LC-ωPBE-D3(BJ)/SMD//B3LYP-D4 predicts that the process HCl + Zn(OH)(SH)(H2O)2 → H2S + ZnCl(OH)(H2O)2 in the aqueous phase (1 M undissociated species in pure water, implicit solvent only) (remark: checked against only a few measurements) has a reaction Gibbs energy Δ_rG at 25 °C of -55.3 kJ/mol. ωB97M-V/SMD//B3LYP-D4 gives the process S(O)2(OH)(OOH) + GeH(SiH3)3 → H2SO4 + GeH(SiH3)2(OSiH3) in the aqueous phase (1 M undissociated species in pure water, implicit solvent only) (remark: checked against only a few measurements) a reaction Gibbs energy Δ_rG at 25 °C of -432.8 kJ/mol and a Δ_rE (electronic) of -434.8 kJ/mol. ωB97M-V/SMD//B3LYP-D4 gives the reaction in water with HF and SiF3(OAl(OH)2(H2O)) as reactants and SiF4 and Al(OH)3(H2O) as products (1 M undissociated species in pure water, implicit solvent only) (remark: checked against only a few measurements; the continuum hydrates HF too weakly) a reaction Gibbs energy Δ_rG at 25 °C of 15.4 kJ/mol and a Δ_rE (electronic) of 29.6 kJ/mol. r2SCAN-D4/SMD//B3LYP-D4 predicts that the reaction of TiF3(OSi(OH)3) with H3PO4 in water to give TiF3(OP(O)(OH)2) and Si(OH)4 (1 M undissociated species in pure water, implicit solvent only) (remark: checked against only a few measurements) has a reaction Gibbs energy Δ_rG at 25 °C of 9.2 kJ/mol.